{"formula": "Ge3SiC", "sg": "R3m, No. 160", "case": "-1% uniaxial strain along [0001]", "xc": "PET-OMat-S (machine-learned potential)", "atomic volume [Å^3/atom]": 18}
{"formula": "PdFe2Ru", "sg": "P4/mmm, No. 123", "case": "-1.5% biaxial strain in the (100) plane", "xc": "MACE-MPA-0 (machine-learned potential)", "remark": "not the ground state", "atomic volume [Å^3/atom]": 14}
{"formula": "In5PAs4", "sg": "I-4m2, No. 119", "xc": "MACE-MPA-0 (machine-learned potential)", "atomic volume [Å^3/atom]": 29}
{"formula": "B2Al3As4Sb", "sg": "Cm, No. 8", "xc": "PBEsol", "atomic volume [Å^3/atom]": 20}
{"formula": "CoAg", "sg": "R-3m, No. 166", "xc": "PBEsol", "atomic volume [Å^3/atom]": 14}
{"formula": "Zn2PdAu", "sg": "Fm-3m, No. 225", "xc": "PBE", "atomic volume [Å^3/atom]": 15}
{"formula": "AlBN2", "sg": "P3m1", "case": "at 4 GPa", "xc": "MACE-MPA-0 (machine-learned potential)", "atomic volume [Å^3/atom]": 8}
{"formula": "PtCoAl2", "sg": "Fm-3m", "xc": "LDA", "atomic volume [Å^3/atom]": 13}